Crystal & Symmetry & Case & Theory & Result \\
\hline
Na2Re3O9 & P-3m1 & - & r²SCAN & formation energy -1.85 eV atom⁻¹ \\
chalcopyrite CdSiAs2 & - & gap: HSE06, wavelength: 589, thickness: 500 & r2SCAN+rVV10 with independent particles and HSE06's gap, at long wavelengths & zero-frequency IPA refractive index n(0) 3.27; long-wavelength birefringence in the independent-particle approximation 0.025 \\
SbSeBr & P3m1 & - & r2SCAN+rVV10 & formation energy -0.45 eV atom⁻¹ \\
LiAlS4 & P21/c & compare: mixture & LDA & LDA equilibrium volume 15.95 A^3/atom; formation energy in the local density approximation -0.868 eV atom⁻¹ \\